First-principles data

PtGe₃Se₃Te in P4/mmm, -2% [110] uniaxial strain by DFT (r2SCAN) => elastic strain energy 2.196 meV per atom, tension-positive uniaxial stress -1.568 GPa